First-principles data

Compound & Space group & System & Theory & Magnetic moment of Mo [μB] \\
\hline
Ru & P6_3/mmc & Mo on a lattice site, 96-atom host supercell & r²SCAN & 0.00 \\